DFT results

HSE gives h-BN (under uniaxial strain of +1.5% in the [1-100] direction) a computed band gap of 4.71 eV. Measurements on unstrained BN (hexagonal, P63/mmc) find a band gap of 5.96 eV (quasi-direct).